{"compound": "KAgC2N2", "space_group": "R-3m", "system": "ε_[1-100] = -3%, uniaxial", "method": "AM05", "remark": "doubtful", "electron band mass [m0]": 0.84}
{"compound": "MgNb2O6", "space_group": "P-31m", "system": "in the unit cell of MgV2O6", "method": "PBEsol", "remark": "doubtful", "electron band mass [m0]": 1.31}
{"compound": "KMgBiBr6", "space_group": "P312", "system": "P = 3 GPa", "method": "BLYP", "electron band mass [m0]": 0.79}
{"compound": "Ag3TlZrS4", "space_group": "P-43m", "system": "ε_biax = +1% in the (001) plane, all other strains zero", "method": "LAK", "remark": "doubtful", "electron band mass [m0]": 0.70}
{"compound": "AgF2H", "space_group": "R-3m", "system": "+2% biaxial strain in the (0001) plane, other dimensions held", "method": "PBEsol", "electron band mass [m0]": 0.56}
{"compound": "SnBi2HfO6", "space_group": "R3", "method": "PBEsol", "electron band mass [m0]": 0.71}
{"compound": "ordered Ga0.875Al0.125S", "space_group": "P3m1", "system": "(0001) plane strained biaxially by -1%", "method": "HSE06+D3", "electron band mass [m0]": 0.73}
{"compound": "Sr2Se3", "space_group": "P-1", "method": "HSE06", "electron band mass [m0]": 0.33}
{"compound": "AgC4N3", "space_group": "Ima2", "system": "P = 6 GPa", "method": "r²SCAN+D3(BJ)", "remark": "doubtful", "electron band mass [m0]": 2.25}
{"compound": "Ca3Al3Ge2NbO14", "space_group": "P321", "method": "HSE06", "remark": "doubtful", "electron band mass [m0]": 2.32}
{"compound": "LaNa3S3", "space_group": "R-3", "method": "PBEsol", "electron band mass [m0]": 0.43}
{"compound": "SnS2O6", "space_group": "P-3m1", "method": "optB88-vdW", "electron band mass [m0]": 1.19}